[r2SCAN meta-GGA] MnSnF6 in No. 148, (01-12) facet: surface formation energy = 0.38 J/m^2
[r²SCAN+rVV10] Ca2PrZn in No. 139, (116) facet: surface formation energy = 0.87 J/m^2
[r2SCAN meta-GGA] Na5YO4 in No. 61, (110) facet: surface formation energy = 0.70 J/m^2
[r2SCAN meta-GGA] HfZr2C3 in No. 71, (130) facet: surface formation energy = 1.77 J/m^2
[r2SCAN meta-GGA] MgIrO4 in No. 14, (10-1) facet: surface formation energy = 1.33 J/m^2
[r2SCAN meta-GGA] Ca4GeO6 in R-3c, (01-11) surface: surface formation energy = 1.27 J/m^2
[r2SCAN meta-GGA] CuAuS in No. 67, (021) facet: surface formation energy = 0.24 J/m^2
[r2SCAN meta-GGA] CaGe(PO4)2 in No. 15, (311) facet: surface formation energy = 0.71 J/m^2